Task: estimate the r2SCAN result for SnRbH in #11.
Answer: hole mass (harmonic mean over directions) 0.711 m_e

Task: estimate the r²SCAN+D3(BJ)-ATM result for MgCa2B2O6 in #12.
Answer: volume 10.2 Å³ per atom